Q: What does LC-ωPBE-D3(BJ)/SMD//B3LYP-D4 with no outer waters give for the aqueous conversion of [CrCl(H2O)4]⁺ (square pyramidal, quintet) to [CrCl(H2O)5]⁺ (octahedral, quintet) (balanced by liquid water) (remark: not checked against measurements)?
A: The ΔG°(25 °C) is 6.5 kJ/mol.

Task: estimate the LC-ωPBE-D3(BJ)/SMD//B3LYP-D4 with no outer waters result for the aqueous conversion of [Ni(C6H5O3)(H2O)4]⁺ (octahedral, triplet, ligand bound by 1 carbonyl O and 1 phenolic O) to [Ni(C6H5O3)(H2O)3]⁺ (square pyramidal, triplet, ligand bound by 1 carbonyl O and 1 phenolic O) (balanced by liquid water; ligand, in any protonation state: maltolate) (remark: not checked against measurements).
Answer: ΔG°(25 °C) 14.6 kJ/mol

Q: What does PBE0-D3(BJ)/SMD//B3LYP-D4 with no outer waters give for the aqueous conversion of [Cu(NH2OH)(H2O)3]⁺ (roughly seesaw, singlet, ligand bound by 1 amine N, protonated at O on N) to [Cu(NH2OH)(H2O)]⁺ (linear, singlet, ligand bound by 1 amine N, protonated at O on N) (balanced by liquid water; ligand, in any protonation state: hydroxylamine) (remark: not checked against measurements)?
A: The ΔG°(25 °C) is -4.9 kJ/mol.

Q: What does PBE0-D3(BJ)/SMD//B3LYP-D4 with no outer waters give for the aqueous conversion of [Ti(NH2O)(OH)3(H2O)] (roughly octahedral, singlet, ligand bound by 1 O on N and 1 amine N) to [Ti(NH2O)(OH)3] (trigonal bipyramidal, singlet, ligand bound by 1 O on N and 1 amine N) (balanced by liquid water; ligand, in any protonation state: hydroxylamine) (remark: not checked against measurements)?
A: The ΔG°(25 °C) is -11.6 kJ/mol.

Task: estimate the PBE0-D3(BJ)/SMD//B3LYP-D4 with no outer waters result for the aqueous conversion of [Zn(C6H5N3)(H2O)5]²⁺ (octahedral, singlet, ligand bound by 1 ring N, protonated at ring N) to [Zn(C6H5N3)(H2O)4]²⁺ (trigonal bipyramidal, singlet, ligand bound by 1 ring N, protonated at ring N) (balanced by liquid water; ligand, in any protonation state: benzotriazole) (remark: not checked against measurements).
Answer: ΔG°(25 °C) 7.0 kJ/mol

Q: What does ωB97M-V/SMD//B3LYP-D4 with no outer waters give for the aqueous conversion of [HfF(OH)(H2O)5]²⁺ (distorted pentagonal bipyramidal, singlet) to [HfF(OH)(H2O)4]²⁺ (octahedral, singlet) (balanced by liquid water) (remark: not checked against measurements)?
A: The ΔG°(25 °C) is 13.7 kJ/mol.

Q: What does PBE0-D3(BJ)/SMD//B3LYP-D4 with no outer waters give for the aqueous conversion of [Ca(C5H7O2)(H2O)5]⁺ (pentagonal bipyramidal, singlet, ligand bound by 2 carbonyl O) to [Ca(C5H7O2)(H2O)4]⁺ (octahedral, singlet, ligand bound by 2 carbonyl O) (balanced by liquid water; ligand, in any protonation state: acetylacetonate) (remark: not checked against measurements)?
A: The ΔG°(25 °C) is 3.2 kJ/mol.

Q: What does r2SCAN-D4/SMD//B3LYP-D4 with no outer waters give for the aqueous conversion of [Cu(C2H8N2)(H2O)3]²⁺ (square pyramidal, doublet, ligand bound by 2 amine N) to [Cu(C2H8N2)(H2O)4]²⁺ (octahedral, doublet, ligand bound by 2 amine N) (balanced by liquid water; ligand, in any protonation state: ethylenediamine) (remark: not checked against measurements)?
A: The ΔG°(25 °C) is 3.8 kJ/mol.

Task: estimate the ωB97M-V/SMD//B3LYP-D4 with no outer waters result for the aqueous conversion of [In(C2H3O2)(OH)(H2O)4]⁺ (octahedral, singlet, ligand bound by 1 carboxyl O) to [In(C2H3O2)(OH)(H2O)4]⁺ (pentagonal bipyramidal, singlet, ligand bound by 2 carboxyl O) (ligand, in any protonation state: acetate) (remark: not checked against measurements).
Answer: ΔG°(25 °C) 1.7 kJ/mol

Task: estimate the LC-ωPBE-D3(BJ)/SMD//B3LYP-D4 with no outer waters result for the aqueous conversion of [Hf(C2H5NO2)(OH)2(H2O)3]²⁺ (distorted pentagonal bipyramidal, singlet, ligand bound by 2 carboxyl O, protonated at amine N) to [Hf(C2H5NO2)(OH)2(H2O)5]²⁺ (dodecahedral, singlet, ligand bound by 1 carboxyl O, protonated at amine N) (balanced by liquid water; ligand, in any protonation state: glycinate) (remark: not checked against measurements).
Answer: ΔG°(25 °C) 35.8 kJ/mol

Q: What does ωB97M-V/SMD//B3LYP-D4 with 12 explicit outer waters and a learned potential's vibrations give for the aqueous conversion of [Cu(C5H7O2)(H2O)4]⁺ (octahedral, doublet, ligand bound by 2 carbonyl O) to [Cu(C5H7O2)(H2O)3]⁺ (square pyramidal, doublet, ligand bound by 2 carbonyl O) (balanced by liquid water; ligand, in any protonation state: acetylacetonate) (remark: not checked against measurements; unsure by about 10 kJ/mol)?
A: The ΔG°(25 °C) is 5.0 kJ/mol.

Task: estimate the ωB97M-V/SMD//B3LYP-D4 with 12 explicit outer waters and a learned potential's vibrations result for the aqueous conversion of [CoF2(OH)(H2O)3] (octahedral, singlet) to [CoF2(OH)(H2O)3] (octahedral, quintet) (remark: not checked against measurements; unsure by about 10 kJ/mol).
Answer: ΔG°(25 °C) 23.0 kJ/mol